{"formula": "next CO adsorbed on the (110) face of molybdenum with an existing adlayer of 7.1 CO/nm²", "case": "slab cell with a surface area of 1.12 nm²", "xc": "rev-vdW-DF2", "shortest bond from adsorbate C to surface Mo [Å]": 2.06, "C-O bond length within the adsorbate [Å]": 1.19}